First-principles data

crystal	space group	functional	result
CaHfAsP	R3m	DFT-r2SCAN	average atomic basin volume of calcium from Bader analysis 13.4 Å³; average atomic basin volume of hafnium from Bader analysis 13.8 Å³; average atomic basin volume of arsenic from Bader analysis 30.8 Å³; average atomic basin volume of phosphorus from Bader analysis 29.2 Å³
Ag2In5	No. 139	DFT-r2SCAN	average atomic basin volume of silver from Bader analysis 19.3 Å³; average atomic basin volume of indium from Bader analysis 24.9 Å³
AuGeS3Sc	No. 63	DFT-r2SCAN	average atomic basin volume of gold from Bader analysis 23.7 Å³; average atomic basin volume of scandium from Bader analysis 10.1 Å³; average atomic basin volume of germanium from Bader analysis 16.4 Å³; average atomic basin volume of sulfur from Bader analysis 25.0 Å³
Ag9InLa2Mg2	No. 21	DFT-r2SCAN	average atomic basin volume of lanthanum from Bader analysis 22.7 Å³; average atomic basin volume of magnesium from Bader analysis 6.6 Å³; average atomic basin volume of silver from Bader analysis 23.1 Å³; average atomic basin volume of indium from Bader analysis 23.1 Å³
AuMg4Pt3	No. 123	DFT-r2SCAN	average atomic basin volume of magnesium from Bader analysis 5.2 Å³; average atomic basin volume of platinum from Bader analysis 26.5 Å³; average atomic basin volume of gold from Bader analysis 27.1 Å³
AgCuS3Zr	No. 62	DFT-r2SCAN	average atomic basin volume of silver from Bader analysis 20.6 Å³; average atomic basin volume of copper from Bader analysis 11.5 Å³; average atomic basin volume of zirconium from Bader analysis 12.3 Å³; average atomic basin volume of sulfur from Bader analysis 25.5 Å³
Ba2MnPuSe5	Cmc21	r2SCAN+rVV10	average atomic basin volume of barium from Bader analysis 27.0 Å³; average atomic basin volume of manganese from Bader analysis 14.4 Å³; average atomic basin volume of plutonium from Bader analysis 20.5 Å³; average atomic basin volume of selenium from Bader analysis 34.8 Å³
B4CrMn2	No. 71	DFT-r2SCAN	average atomic basin volume of chromium from Bader analysis 8.1 Å³; average atomic basin volume of manganese from Bader analysis 9.0 Å³; average atomic basin volume of boron from Bader analysis 7.6 Å³
Ba2MgSe3	Pnma	r2SCAN+rVV10	average atomic basin volume of barium from Bader analysis 27.9 Å³; average atomic basin volume of magnesium from Bader analysis 6.6 Å³; average atomic basin volume of selenium from Bader analysis 40.4 Å³
Rh9Sc2Ta	No. 123	DFT-r2SCAN	average atomic basin volume of scandium from Bader analysis 9.3 Å³; average atomic basin volume of tantalum from Bader analysis 11.9 Å³; average atomic basin volume of rhodium from Bader analysis 16.2 Å³
FeTi6Zn2	No. 189	DFT-r2SCAN	average atomic basin volume of titanium from Bader analysis 13.1 Å³; average atomic basin volume of iron from Bader analysis 20.6 Å³; average atomic basin volume of zinc from Bader analysis 21.7 Å³
B8LiTa3	No. 191	DFT-r2SCAN	average atomic basin volume of lithium from Bader analysis 3.3 Å³; average atomic basin volume of tantalum from Bader analysis 11.2 Å³; average atomic basin volume of boron from Bader analysis 9.2 Å³
ordered Hf0.25Zr0.75Bi	No. 59	r2SCAN+rVV10	average atomic basin volume of hafnium from Bader analysis 18.7 Å³; average atomic basin volume of zirconium from Bader analysis 17.9 Å³; average atomic basin volume of bismuth from Bader analysis 32.4 Å³
CsCuHfTe2Se	P21/m	r2SCAN+rVV10	average atomic basin volume of cesium from Bader analysis 37.6 Å³; average atomic basin volume of copper from Bader analysis 15.1 Å³; average atomic basin volume of hafnium from Bader analysis 14.1 Å³; average atomic basin volume of tellurium from Bader analysis 41.0 Å³; average atomic basin volume of selenium from Bader analysis 31.6 Å³
ordered LaSe0.5S0.5	No. 166	r2SCAN+rVV10	average atomic basin volume of lanthanum from Bader analysis 23.1 Å³; average atomic basin volume of selenium from Bader analysis 32.7 Å³; average atomic basin volume of sulfur from Bader analysis 27.9 Å³
S4SeTe2Y4	No. 12	r2SCAN+rVV10	average atomic basin volume of yttrium from Bader analysis 14.9 Å³; average atomic basin volume of tellurium from Bader analysis 38.9 Å³; average atomic basin volume of selenium from Bader analysis 39.5 Å³; average atomic basin volume of sulfur from Bader analysis 28.6 Å³
C5H6IN3O2	No. 19	r2SCAN+rVV10	average atomic basin volume of carbon from Bader analysis 9.6 Å³; average atomic basin volume of hydrogen from Bader analysis 4.5 Å³; average atomic basin volume of oxygen from Bader analysis 16.5 Å³; average atomic basin volume of nitrogen from Bader analysis 12.4 Å³; average atomic basin volume of iodine from Bader analysis 56.0 Å³
Cd2NaRbSb2	No. 164	r2SCAN+rVV10	average atomic basin volume of rubidium from Bader analysis 30.5 Å³; average atomic basin volume of sodium from Bader analysis 9.3 Å³; average atomic basin volume of cadmium from Bader analysis 26.4 Å³; average atomic basin volume of antimony from Bader analysis 45.0 Å³
AgIrF5	C2/c	DFT-r2SCAN	average atomic basin volume of silver from Bader analysis 20.0 Å³; average atomic basin volume of iridium from Bader analysis 12.5 Å³; average atomic basin volume of fluorine from Bader analysis 14.1 Å³
PrFeSi	P4/nmm	DFT-r2SCAN	average atomic basin volume of praseodymium from Bader analysis 23.5 Å³; average atomic basin volume of iron from Bader analysis 13.7 Å³; average atomic basin volume of silicon from Bader analysis 23.0 Å³
HfZr2InB	P4/mmm	DFT-r2SCAN	average atomic basin volume of hafnium from Bader analysis 17.2 Å³; average atomic basin volume of zirconium from Bader analysis 16.4 Å³; average atomic basin volume of indium from Bader analysis 32.5 Å³; average atomic basin volume of boron from Bader analysis 16.9 Å³
Br6Cs4Tl	No. 148	r2SCAN+rVV10	average atomic basin volume of cesium from Bader analysis 39.3 Å³; average atomic basin volume of thallium from Bader analysis 25.0 Å³; average atomic basin volume of bromine from Bader analysis 42.5 Å³
lanthanum diarsenide (LaAs2)	No. 141	DFT-r2SCAN	average atomic basin volume of lanthanum from Bader analysis 21.7 Å³; average atomic basin volume of arsenic from Bader analysis 26.3 Å³
F11PaRa2	No. 72	DFT-r2SCAN	average atomic basin volume of radium from Bader analysis 30.1 Å³; average atomic basin volume of protactinium from Bader analysis 14.3 Å³; average atomic basin volume of fluorine from Bader analysis 15.5 Å³